Calculated properties

1. P at the (11-24)[1-100] symmetric tilt grain boundary of hcp Ru, 1 solute atom per 0.65 nm²: PBEsol (remark: the same calculation in r2SCAN missed its lab check) segregation energy at the most stable site, relative to a substitutional site in bulk Ru (negative = favorable segregation) -2.22 eV